Relaxed structures from a DFT study of Mg on Ga's site next to a vacancy of P in GaP (F-43m)

They can include metastable forms, forms that only their symmetry keeps from distorting, and reference structures, such as a clean host or a free molecule. Many lattices were held, and may come from another functional. Learned potentials proposed many of the starting structures, and made any amorphous part.

A supercell with the defect (107 Ga, 1 Mg and 107 P atoms, charge -1, net moment 1 μB), relaxed in HSE06:
215
Lattice="0 0 16.3558 0 16.3559 0 -16.3559 0 0" pbc="T T T"
Ga -13.671 2.68 0.029
Ga -0.006 5.439 0.004
Ga -10.917 5.452 0.004
Ga -13.642 8.187 0.002
Ga -8.166 8.187 0.001
Ga -2.717 8.186 0.005
Ga -5.424 10.941 0.002
Ga -0.002 10.948 0.012
Ga -8.182 13.636 0
Ga -10.915 16.353 0.002
Ga -2.705 13.892 0.206
Mg -0.254 16.052 0.304
P -4.096 1.358 1.329
P -15.015 1.32 1.39
P -9.545 1.366 1.36
P -12.28 4.078 1.359
P -6.811 4.088 1.357
P -1.366 4.068 1.358
P -14.998 6.813 1.362
P -9.534 6.815 1.36
P -4.084 6.818 1.361
P -12.26 9.534 1.363
P -6.796 9.561 1.361
P -1.358 9.556 1.363
P -14.965 12.271 1.366
P -9.541 12.266 1.363
P -4.06 12.32 1.378
P -12.273 14.992 1.364
P -6.818 14.998 1.358
Ga -2.705 16.149 2.463
Ga -0.004 13.742 2.613
Ga -13.619 0.029 2.738
Ga -8.182 0 2.72
Ga -16.336 2.698 2.718
Ga -10.905 2.732 2.727
Ga -5.444 2.714 2.714
Ga -13.639 5.441 2.724
Ga -2.714 5.442 2.712
Ga -8.169 5.453 2.722
Ga -10.903 8.169 2.725
Ga -5.439 8.188 2.723
Ga 0 8.182 2.722
Ga -13.621 10.903 2.727
Ga -8.181 10.901 2.724
Ga -2.707 10.933 2.73
Ga -10.908 13.636 2.72
Ga -5.473 13.62 2.736
P -1.386 1.244 3.955
P -1.322 12.319 4.037
P -4.06 14.978 4.035
P -12.244 1.369 4.106
P -6.813 1.361 4.08
P -15.005 4.087 4.095
P -9.534 4.093 4.087
P -4.081 4.077 4.074
P -12.272 6.808 4.088
P -6.802 6.818 4.084
P -1.363 6.815 4.084
P -14.988 9.542 4.087
P -9.54 9.534 4.089
P -4.077 9.557 4.083
P -12.257 12.264 4.092
P -6.828 12.259 4.097
P -14.965 14.989 4.085
P -9.541 14.993 4.09
Ga -13.632 2.725 5.448
Ga -8.173 2.725 5.449
Ga -2.713 2.653 5.373
Ga -5.438 5.446 5.443
Ga -2.719 8.186 5.444
Ga -16.351 10.931 5.424
Ga -5.446 10.906 5.45
Ga -2.707 13.626 5.423
Ga -0.002 16.344 5.408
Ga -5.424 16.354 5.415
Ga -10.895 0.001 5.461
Ga -10.905 5.449 5.451
Ga -0.003 5.449 5.451
Ga -13.633 8.175 5.452
Ga -8.17 8.175 5.45
Ga -10.899 10.902 5.454
Ga -13.621 13.629 5.452
Ga -8.181 13.631 5.455
P -15.007 1.356 6.795
P -9.533 1.365 6.82
P -4.078 1.353 6.796
P -12.269 4.088 6.817
P -6.808 4.091 6.809
P -1.372 4.052 6.774
P -14.997 6.812 6.818
P -9.539 6.815 6.813
P -4.081 6.817 6.807
P -12.268 9.539 6.817
P -6.809 9.541 6.815
P -1.355 9.556 6.8
P -14.988 12.269 6.814
P -9.54 12.267 6.822
P -4.077 12.273 6.799
P -12.26 14.993 6.822
P -6.796 14.995 6.795
P -1.358 14.992 6.8
Ga -8.166 -0.001 8.169
Ga -10.908 2.723 8.18
Ga -5.441 2.724 8.164
Ga -0.004 2.719 8.167
Ga -13.634 5.448 8.182
Ga -2.72 5.438 8.158
Ga -8.175 5.451 8.175
Ga -10.903 8.177 8.179
Ga -5.443 8.178 8.177
Ga -0.003 8.182 8.173
Ga -13.633 10.903 8.181
Ga -8.17 10.906 8.181
Ga -2.719 10.912 8.17
Ga -10.903 13.631 8.187
Ga -5.439 13.633 8.168
Ga 0 13.634 8.173
Ga -13.642 16.354 8.169
Ga -2.717 16.351 8.17
P -12.28 1.362 9.539
P -6.811 1.366 9.531
P -1.363 1.361 9.539
P -15.001 4.083 9.541
P -9.544 4.091 9.538
P -4.085 4.09 9.533
P -12.269 6.814 9.542
P -6.813 6.818 9.537
P -1.366 6.816 9.54
P -14.998 9.538 9.543
P -9.539 9.543 9.541
P -4.081 9.549 9.538
P -12.271 12.268 9.547
P -6.802 12.272 9.538
P -1.363 12.272 9.541
P -14.998 14.994 9.543
P -9.534 14.996 9.541
P -4.084 14.994 9.538
Ga -5.453 0.003 10.896
Ga -13.647 2.714 10.916
Ga -8.18 2.726 10.899
Ga -2.724 2.729 10.904
Ga -10.909 5.449 10.907
Ga -0.008 5.445 10.911
Ga -5.447 5.457 10.899
Ga -13.634 8.174 10.908
Ga -8.175 8.18 10.905
Ga -2.72 8.198 10.917
Ga -10.905 10.905 10.906
Ga -5.438 10.913 10.91
Ga -0.003 10.905 10.907
Ga -13.639 13.631 10.914
Ga -8.169 13.633 10.903
Ga -2.714 13.644 10.914
Ga -10.917 16.352 10.903
Ga -0.006 16.352 10.917
P -15.003 1.353 12.288
P -9.553 1.367 12.259
P -4.102 1.371 12.251
P -12.278 4.088 12.268
P -6.82 4.097 12.258
P -1.359 4.075 12.281
P -15.001 6.815 12.273
P -9.544 6.817 12.265
P -4.085 6.823 12.265
P -12.269 9.539 12.268
P -6.808 9.547 12.265
P -1.372 9.581 12.304
P -15.005 12.261 12.269
P -9.534 12.269 12.262
P -4.081 12.282 12.279
P -12.28 14.997 12.278
P -6.811 14.999 12.268
P -1.365 14.998 12.287
Ga -8.19 0.004 13.62
Ga -2.73 0.043 13.637
Ga -10.921 2.72 13.635
Ga -5.455 2.735 13.621
Ga -13.647 5.439 13.641
Ga -8.18 5.457 13.63
Ga -2.724 5.452 13.627
Ga -10.909 8.176 13.633
Ga -5.441 8.192 13.632
Ga -0.004 8.189 13.637
Ga -13.632 10.908 13.631
Ga -8.173 10.907 13.63
Ga -10.905 13.629 13.624
Ga -5.444 13.642 13.642
Ga -0.034 2.676 13.679
Ga -2.713 10.983 13.703
Ga -16.336 13.638 13.658
Ga -13.67 16.327 13.675
P -1.375 1.312 15.043
P -12.282 1.357 14.998
P -6.84 1.382 14.974
P -15.003 4.068 15.002
P -9.554 4.097 14.989
P -4.102 4.105 14.985
P -12.28 6.817 14.994
P -6.812 6.825 14.99
P -1.363 6.816 14.995
P -9.533 9.536 14.99
P -15.007 9.561 14.999
P -4.078 9.559 15.003
P -12.244 12.25 14.987
P -6.813 12.276 14.994
P -15.015 14.966 15.036
P -9.545 14.995 14.989
P -4.096 15.027 14.997
P -1.386 12.4 15.112
Ga -5.48 0.025 16.33
Ga -2.73 2.719 16.312
Ga -13.619 13.618 16.326
Ga -8.19 2.736 16.352
Ga -5.453 5.46 16.352
Ga -10.895 10.895 16.354
